O3Pb4S, atomically thin sheet by SCAN (remark: doubtful: it includes the strain energy of another functional's geometry) -> alloy formation energy referenced to the corresponding PbO and PbS sheets 145.0 meV per atom
CoNi3Si8 (cobalt nickel silicide) (Pmmm), arsenic at the silicon position (As(Si)) (next to 2 Co, 2 Ni and 6 Si), dopant: As, 12.5% by PBE -> DOS within ~0.4 eV of E_F 0.280 states/eV per atom